## Cu2SeBr2 (Pmmm), at 2 GPa
r2SCAN+D3(BJ) results
longest distance from Se to its first shell of neighbours: 2.348 Å
change in volume: -9.032 %